α-quartz SiO2(10-10) with 7.6 vicinal silanols per nm², ordered monolayer of the aminosilane C16H37NSi (O-H* + R-SiMe2(NMe2) → O-SiMe2R* + HNMe2, R = dodecyl), 2.55 molecules per nm², 2 per cell by rev-vdW-DF2 (remark: this kind of calculation missed its lab check; such tilts were far too large) -> mean chain tilt from the substrate normal 59 deg
bare (10-10)-oriented AlN surface, ordered monolayer of the amine C12H27N (R-NH2 → RNH2*, R = dodecyl), molecular coverage 4.32 nm⁻², 2 per periodic cell by rev-vdW-DF2 (remark: this kind of calculation missed its lab check; such tilts were far too large; protons moved, so the layer isn't quite the equation's product) -> mean chain tilt from the substrate normal 41 deg
bare (110)-oriented RuAl surface, ordered monolayer of the amine C8H19N (R-NH2 → RNH2*, R = octyl), molecular coverage 3.19 nm⁻², 2 per periodic cell by rev-vdW-DF2 (remark: this kind of calculation missed its lab check; r2SCAN+rVV10's magnetism here may be an artefact; such tilts were far too large) -> mean chain tilt from the substrate normal 57.5 deg
bare Rh(111) substrate, ordered monolayer of the phosphonic acid C18H39O3P (R-PO(OH)2 → RPO3H* + ½ H2, R = octadecyl), molecular coverage 4.6 nm⁻², 2 per periodic cell by rev-vdW-DF2 (remark: this kind of calculation missed its lab check; such tilts were far too large) -> mean chain tilt from the substrate normal 35.5 deg
bare CoSi2(111), ending in a Si-Co-Si trilayer, ordered monolayer of the amine C12H27N (R-NH2 → RNH2*, R = dodecyl), molecular coverage 5.47 nm⁻², 2 per periodic cell by rev-vdW-DF2 (remark: this kind of calculation missed its lab check; such tilts were far too large; not every molecule is bonded to the surface) -> mean chain tilt from the substrate normal 37 deg
bare β-Ga2O3(010), ordered monolayer of the sulfonic acid C4H10O3S (R-SO3H → RSO3* + H*, R = butyl, H* on a surface anion), 4.37 molecules per nm², 3 per cell by rev-vdW-DF2 (remark: this kind of calculation missed its lab check; such tilts were far too large) -> mean chain tilt from the substrate normal 30.3 deg